vdW-DF-cx run on MgZn2Cl6 in C2/m, -0.75% biaxial strain in the (001) plane (remark: doubtful) finished: harmonic average of the effective mass of holes over crystal directions = 1.132 m₀
DFT (PBEsol) run on Rb2PdH6 in Fm-3m, -0.5% biaxial strain in the (001) plane finished: elastic strain energy = 0.073 meV per atom, avg. in-plane stress (+ = tension) = -0.133 GPa